{"compound": "diamond cubic elemental silicon", "system": "(In_{Si} + Sb_{Si}) complex, lowest-energy configuration for each charge state", "method": "DFT (r2SCAN)", "P_min (q = 0), lowest principal value of the elastic dipole tensor Pij (P > 0 for expansion) [eV]": 12.8, "median of the three elastic dipole tensor eigenvalues for the defect with charge 0 (positive when the crystal tends to expand) [eV]": 14.3, "largest eigenvalue of the defect force-dipole tensor at charge 0 (positive when the defect expands the lattice) [eV]": 14.3}
{"compound": "alpha-quartz silicon dioxide", "system": "(B_{Si} + Na_{i}) complex, lowest-energy configuration for each charge state", "method": "hybrid DFT (HSE06)", "remark": "not checked against measurements", "P_min (q = 0), lowest principal value of the elastic dipole tensor Pij (P > 0 for expansion) [eV]": -4.6, "median of the three elastic dipole tensor eigenvalues for the defect with charge 0 (positive when the crystal tends to expand) [eV]": -2.5, "largest eigenvalue of the defect force-dipole tensor at charge 0 (positive when the defect expands the lattice) [eV]": 3.5}
{"compound": "ordered Hf0.5Zr0.5O2", "space_group": "Pc", "system": "(Sr_{Hf} + Ta_{Hf}) complex, chemically ordered alloy, most stable configuration at every charge state", "method": "DFT (r2SCAN)", "remark": "not checked against measurements", "algebraically smallest eigenvalue of Pij, the elastic dipole tensor, in the -1 charge state with EF at the valence-band edge (positive if the crystal expands) [eV]": 11.1, "middle eigenvalue of the elastic dipole tensor, charge state -1, EF at the valence band maximum (positive for lattice expansion) [eV]": 13.9, "most positive principal value of the elastic dipole tensor for charge state -1, Fermi level pinned at the VBM (positive for an expansive defect) [eV]": 19.7}
{"compound": "theta-aluminium oxide", "system": "(Mg_{Al} + Si_{Al}) complex, lowest-energy configuration for each charge state", "method": "HSEsol", "remark": "the pair may not be bound; not checked against measurements", "algebraically smallest eigenvalue of Pij, the elastic dipole tensor, in the -2 charge state with EF at the valence-band edge (positive if the crystal expands) [eV]": 4.2, "middle eigenvalue of the elastic dipole tensor, charge state -2, EF at the valence band maximum (positive for lattice expansion) [eV]": 12.1, "most positive principal value of the elastic dipole tensor for charge state -2, Fermi level pinned at the VBM (positive for an expansive defect) [eV]": 20.8}
{"compound": "m-hafnium dioxide", "system": "(Nb_{Hf} + N_{i}) complex, lowest-energy configuration for each charge state", "method": "DFT (r2SCAN)", "remark": "the pair may not be bound; the supercell may bias an open shell's anisotropy; not checked against measurements", "algebraically smallest eigenvalue of Pij, the elastic dipole tensor, in the +3 charge state with EF at the valence-band edge (positive if the crystal expands) [eV]": -3.1, "middle eigenvalue of the elastic dipole tensor, charge state +3, EF at the valence band maximum (positive for lattice expansion) [eV]": 4.8, "most positive principal value of the elastic dipole tensor for charge state +3, Fermi level pinned at the VBM (positive for an expansive defect) [eV]": 9.3}
{"compound": "body-centered cubic niobium metal", "system": "(Sn_{Nb} + Va_{Nb}) complex, lowest-energy state along the hop path", "method": "RPBE", "remark": "a rival form or path lies close; the same calculation in PBEsol missed its lab check", "P_min, lowest principal value of the elastic dipole tensor Pij (P > 0 for expansion) [eV]": -6.7, "second-largest principal component of the elastic dipole tensor (positive if the defect expands the lattice) [eV]": -3.7, "maximum eigenvalue of the elastic dipole tensor Pij (positive = expansive) [eV]": -3.7}
{"compound": "rutile SnO2", "space_group": "P42/mnm", "system": "Ir on Sn's site, in its lowest form at each charge", "method": "DD-r²SCAN", "remark": "the supercell may bias an open shell's anisotropy; not checked against measurements", "algebraically smallest eigenvalue of Pij, the elastic dipole tensor, in the +2 charge state with EF at the valence-band edge (positive if the crystal expands) [eV]": -9.8, "middle eigenvalue of the elastic dipole tensor, charge state +2, EF at the valence band maximum (positive for lattice expansion) [eV]": -6.0, "most positive principal value of the elastic dipole tensor for charge state +2, Fermi level pinned at the VBM (positive for an expansive defect) [eV]": -2.6}
{"compound": "zinc-blende gallium(III) arsenide", "space_group": "F-43m", "system": "(Cu_{Ga} + N_{As}) complex, lowest-energy configuration for each charge state", "method": "DD-r²SCAN", "algebraically smallest eigenvalue of Pij, the elastic dipole tensor, in the -1 charge state with EF at the valence-band edge (positive if the crystal expands) [eV]": -20.1, "middle eigenvalue of the elastic dipole tensor, charge state -1, EF at the valence band maximum (positive for lattice expansion) [eV]": -14.8, "most positive principal value of the elastic dipole tensor for charge state -1, Fermi level pinned at the VBM (positive for an expansive defect) [eV]": -12.1}
{"compound": "monoclinic gallia", "system": "point defect Cd_{Ga}, lowest-energy configuration for each charge state", "method": "DD-r²SCAN", "remark": "not checked against measurements", "algebraically smallest eigenvalue of Pij, the elastic dipole tensor, in the -1 charge state with EF at the valence-band edge (positive if the crystal expands) [eV]": 11.8, "middle eigenvalue of the elastic dipole tensor, charge state -1, EF at the valence band maximum (positive for lattice expansion) [eV]": 13.6, "most positive principal value of the elastic dipole tensor for charge state -1, Fermi level pinned at the VBM (positive for an expansive defect) [eV]": 16.9}
{"compound": "4H-SiC", "space_group": "P63mc", "system": "Cl on C's site next to P on Si's site, in its lowest form at each charge", "method": "DFT (r2SCAN)", "remark": "not checked against measurements", "algebraically smallest eigenvalue of Pij, the elastic dipole tensor, in the +1 charge state with EF at the valence-band edge (positive if the crystal expands) [eV]": 13.7, "middle eigenvalue of the elastic dipole tensor, charge state +1, EF at the valence band maximum (positive for lattice expansion) [eV]": 16.3, "most positive principal value of the elastic dipole tensor for charge state +1, Fermi level pinned at the VBM (positive for an expansive defect) [eV]": 19.3}
{"compound": "CuAu-I ordered InGaAs2", "space_group": "P-4m2", "system": "interstitial Au, an ordered alloy, in the lowest form on its migration path", "method": "DFT (r2SCAN)", "remark": "a rival form or path lies close; not checked against measurements", "algebraically smallest eigenvalue of Pij, the elastic dipole tensor, in the +1 charge state with EF at the valence-band edge (positive if the crystal expands) [eV]": 7.6, "middle eigenvalue of the elastic dipole tensor, charge state +1, EF at the valence band maximum (positive for lattice expansion) [eV]": 13.9, "most positive principal value of the elastic dipole tensor for charge state +1, Fermi level pinned at the VBM (positive for an expansive defect) [eV]": 17.1}
{"compound": "wurtzite gallium(III) nitride", "space_group": "P63mc", "system": "(Mn_{Ga} + N_{i}) complex, lowest-energy configuration for each charge state", "method": "hybrid DFT (HSE06)", "remark": "not checked against measurements", "P_min (q = 0), lowest principal value of the elastic dipole tensor Pij (P > 0 for expansion) [eV]": 11.0, "median of the three elastic dipole tensor eigenvalues for the defect with charge 0 (positive when the crystal tends to expand) [eV]": 11.6, "largest eigenvalue of the defect force-dipole tensor at charge 0 (positive when the defect expands the lattice) [eV]": 22.1}
{"compound": "cubic Y2O3", "space_group": "Ia-3", "system": "F on O's site next to Si on Y's site, in its lowest form at each charge", "method": "DD-r²SCAN", "remark": "not checked against measurements", "algebraically smallest eigenvalue of Pij, the elastic dipole tensor, in the +2 charge state with EF at the valence-band edge (positive if the crystal expands) [eV]": -13.8, "middle eigenvalue of the elastic dipole tensor, charge state +2, EF at the valence band maximum (positive for lattice expansion) [eV]": -11.8, "most positive principal value of the elastic dipole tensor for charge state +2, Fermi level pinned at the VBM (positive for an expansive defect) [eV]": -8.7}
{"compound": "C", "space_group": "Fd-3m", "system": "Al on C's site next to Be on C's site, in its lowest form at each charge", "method": "hybrid DFT (HSE06)", "algebraically smallest eigenvalue of Pij, the elastic dipole tensor, in the -1 charge state with EF at the valence-band edge (positive if the crystal expands) [eV]": 7.3, "middle eigenvalue of the elastic dipole tensor, charge state -1, EF at the valence band maximum (positive for lattice expansion) [eV]": 40.0, "most positive principal value of the elastic dipole tensor for charge state -1, Fermi level pinned at the VBM (positive for an expansive defect) [eV]": 40.0}
{"compound": "anatase titania", "space_group": "I41/amd", "system": "point defect Ag_{i}, lowest-energy state along the hop path", "method": "DFT (r2SCAN)", "remark": "the supercell may bias an open shell's anisotropy; not checked against measurements", "algebraically smallest eigenvalue of Pij, the elastic dipole tensor, in the +2 charge state with EF at the valence-band edge (positive if the crystal expands) [eV]": 11.1, "middle eigenvalue of the elastic dipole tensor, charge state +2, EF at the valence band maximum (positive for lattice expansion) [eV]": 17.4, "most positive principal value of the elastic dipole tensor for charge state +2, Fermi level pinned at the VBM (positive for an expansive defect) [eV]": 17.4}
{"compound": "hafnon (hafnium orthosilicate)", "system": "substitutional vanadium on the Hf site, lowest-energy configuration for each charge state", "method": "DFT (r2SCAN)", "remark": "the supercell may bias an open shell's anisotropy; not checked against measurements", "algebraically smallest eigenvalue of Pij, the elastic dipole tensor, in the -2 charge state with EF at the valence-band edge (positive if the crystal expands) [eV]": 5.2, "middle eigenvalue of the elastic dipole tensor, charge state -2, EF at the valence band maximum (positive for lattice expansion) [eV]": 6.8, "most positive principal value of the elastic dipole tensor for charge state -2, Fermi level pinned at the VBM (positive for an expansive defect) [eV]": 13.3}